Within DFT-r2SCAN, ZrAuTl (space group F$\bar{4}$3m) is found to have a mean atomic volume of 23 Å³ per atom.